- C11H8IN3O2 (space group P-1): r2SCAN+rVV10 electron density of states mass 7.2 m_e, effective density of conduction states at 300 K 4.8e+20 per cm³, distance to the next conduction band 0.02 eV, hole density of states mass 20 m_e, effective density of valence states at 300 K 2.2e+21 per cm³, distance to the next valence band 0.09 eV
- CeNpN3 (space group Pnma): r²SCAN nearest neighbours (Np–N) 2.07 Å, nearest neighbours (Ce–N) 2.40 Å